According to r2SCAN, Si-site Ta impurity at the 90-degree Shockley partial dislocation in elemental silicon (Fd-3m, No. 227) (Burgers vector 1/6⟨112⟩, line along ⟨110⟩, glide plane (111), core structure: glide set, with the double-period reconstruction, one defect per 15.4 Å of line) (remark: this method missed its lab check) has a binding energy to the dislocation (positive if they attract, charge 0) of 1.36 eV, a binding energy to the dislocation (positive if they attract, charge +1) of 1.33 eV and a binding energy to the dislocation (positive if they attract, charge -1) of 1.36 eV.
According to HSE06 on r2SCAN geometries, C_i at the 90° C-core Shockley partial in the basal plane of carborundum (P6_3mc, No. 186) (4H polytype, Burgers vector 1/3⟨1-100⟩, line along ⟨11-20⟩, glide plane (0001), core structure: glide set, with the single-period reconstruction, one defect per 12.3 Å of line) (remark: the same calculation in r2SCAN missed its lab check in Si; may include the metastable core's own relaxation) has a binding energy to the dislocation (positive if they attract, Fermi level 0.51 eV above the valence band) of 4.86 eV and a binding energy to the dislocation (positive if they attract, Fermi level 2.61 eV above the valence band) of 5.98 eV.
At the HSE06 on r2SCAN geometries level, In-site Cu in the core of the 30° In-core Shockley partial in indium monophosphide (F-43m, No. 216) (Burgers vector 1/6⟨112⟩, line along ⟨110⟩, glide plane (111), core structure: glide set, with its core atoms paired along the line, one defect per 16.7 Å of line) (remark: the same calculation in r2SCAN missed its lab check in Si) shows a binding energy to the dislocation (positive if they attract, Fermi level 0.83 eV above the valence band) of 1.61 eV and a binding energy to the dislocation (positive if they attract, Fermi level 1.33 eV above the valence band) of 0.61 eV.